| crystal | symmetry | case | functional | remark | result |
|---|---|---|---|---|---|
| PbRu₂S₆ | P-31m | - | GGA-PBEsol | - | formation energy from the elements -0.36 eV per atom |
| Y₂AgCd | P4/mmm | - | MS2 | - | density of states within about 0.2 eV of the Fermi energy 0.797 states/eV per atom; avg. Fermi velocity vF 3.569 10⁵ m/s |
| In₂GaP₂As | Cm | - | MACE-MPA-0 (machine-learned potential) | - | Debye characteristic temperature from elastic data 280.7 K |
| Hf₃V₃GeSi₂ | P-62m | - | PET-OMat-S (machine-learned potential) | - | min. optical phonon freq. at Γ (imag. as negative) 102.3 cm-1 |
| carbon tetrafluoride phase II | - | - | rVV10 | doubtful | hole effective mass mh* harmonically averaged over directions 7.864 m₀ |
| vanadium pentoxide (V₂O₅) | Pbam | +1.5% shear strain between [010] and [001] | GGA-PBEsol | doubtful: it relaxed to a cell whose proportions differ from the given one's by over 8% | average electron effective mass 0.89 m₀ |
| tetragonal TaRu | - | - | DFT-LDA | - | theoretical band-gap energy 0.00 eV |
| In₂MnZnF₆ | Fm-3m | -1% uniaxial strain along [110] | N12 | - | magnetic moment per atom 0.50 μB per atom |
| Fe₆PtNi | P4/mmm | P4/mmm order with 67% unlike pairs | PBEsol+DMFT | - | largest screened d-shell local moment in the paramagnetic phase 2.173 μ_B; max. instantaneous d moment 2.553 μ_B |
| PtAg₆ | R-3m | at 10 GPa | MS2 | - | theoretical band-gap energy 0.00 eV |
| Bi₂Sb₄SeTe₈ | Cm | +1.2% biaxial strain in the (001) plane | TPSSh | - | theoretical direct gap Eg,dir 0.536 eV |
| Co₂GaGe | Fm-3m | - | PET-OMat-S (machine-learned potential) | - | formation energy from the elements -0.16 eV per atom |
| C₄H₈N₁₀S₈ | P-1 | - | HSE06+D3(BJ) | - | atomic volume 13.5 Å³ per atom |
| europium orthotantalate (EuTaO₄) | C2/c | - | GGA-PBEsol | - | formation energy from the elements -3.08 eV per atom |
| Cr₂NiCu | P4/mmm | on the lattice of Cr2PtCu | HSE12 | - | magnetic moment per atom 0.00 μB per atom |
| Ag₄Co₃IrTe₈ | R-3m | -1% biaxial strain in the (0001) plane | r²SCAN+SOC | - | theoretical band-gap energy 0.00 eV |
| Nb₆AlSnC₂ | Fm-3m | - | SOGGA | - | formation energy from the elements -0.24 eV per atom |
| NiN₄H₆O₄ | C2/m | at 4 GPa | vdW-DF-cx | doubtful | hole effective mass mh* harmonically averaged over directions 7.468 m₀ |
| Hf5Ni3 | P4/mmm | - | DFT-LDA | - | density of states within about 0.2 eV of the Fermi energy 0.900 states/eV per atom |
| silver indium selenide (AgInSe₂) | P1 | - | HSE | doubtful: it includes the strain energy of another functional's geometry | energy relative to the ordered R3m structure -38.46 meV/atom |
| LaHAt2 | R3m | on the lattice of LaFAt2 | DSH | - | theoretical direct gap Eg,dir 4.227 eV |
| BaSr₃O₃ | Imm2 | - | HSE | - | formation energy from the elements -2.19 eV per atom |
| Cd3HgZn4S8 | R3m | - | PET-OMat-S (machine-learned potential) | without LO-TO splitting | highest Γ-point phonon frequency 320 cm-1 |
| BaAl₄O₇ | C2/c | - | DD-r²SCANH | - | theoretical band-gap energy 7.35 eV |